[r2SCAN+rVV10] InSb3O6(PO4)2 (R-3m, #166): density = 4.86 g/cm³, energy above competing phases = 24 meV/atom, cohesive energy = 4.81 eV/atom
[r2SCAN meta-GGA] Dy2Ru2Sn (C2/c, #15): density = 10.06 g/cm³, energy above competing phases = 11 meV/atom, states at Fermi level = 0.28 per eV per atom
[r2SCAN+D4] Ta6Nb4O22BrF3 (P1, #1): density = 5.95 g/cm³, energy above competing phases = 83 meV/atom, states at Fermi level = 0.19 per eV per atom
[r2SCAN meta-GGA] WReOs2 (Cmcm, #63): density = 21.28 g/cm³, energy above competing phases = 68 meV/atom, cohesive energy = 7.94 eV/atom, states at Fermi level = 0.77 per eV per atom
[r2SCANh] K7SmIrTa7O24 (P1, #1): density = 7.48 g/cm³, energy above competing phases = 14 meV/atom
[r2SCAN meta-GGA] Tm3CuGeS7 (P63, #173): density = 6.04 g/cm³, energy above competing phases = 13 meV/atom
[r2SCAN meta-GGA] Ca2Pd2Sb (Immm, #71): density = 6.11 g/cm³, energy above competing phases = 27 meV/atom, cohesive energy = 3.90 eV/atom, states at Fermi level = 0.26 per eV per atom
[r2SCAN meta-GGA] AgTaO3 (silver tantalate) (Pnma, #62): density = 9.24 g/cm³, energy above competing phases = -1 meV/atom, cohesive energy = 6.10 eV/atom [experiment: AgTaO3 (perovskite type): density = 9.244 g/cm³ (X-ray cell volume)]
[r2SCAN meta-GGA] Tc3Ge5 (P-4n2): density = 8.93 g/cm³, energy above competing phases = 13 meV/atom, cohesive energy = 4.97 eV/atom, states at Fermi level = 0.42 per eV per atom
[r2SCAN meta-GGA] SrB2O3F2 (P31m, #157): density = 4.12 g/cm³, energy above competing phases = 16 meV/atom, cohesive energy = 6.24 eV/atom
[r2SCAN meta-GGA] Cs2BaMgH6 (Fm-3m): density = 3.65 g/cm³, energy above competing phases = 57 meV/atom, cohesive energy = 2.28 eV/atom
[r2SCAN+rVV10] α-gallium germanium telluride: density = 5.38 g/cm³, energy above competing phases = -3 meV/atom, cohesive energy = 3.47 eV/atom [experiment: density = 5.3 g/cm³ (rhombohedral, directly measured, below X-ray density)]